Compound  Space group  Functional  N(E) within ~0.2 eV of EF [states/eV per atom]
Al5Cu4Ni  No. 123  r2SCAN+rVV10  0.209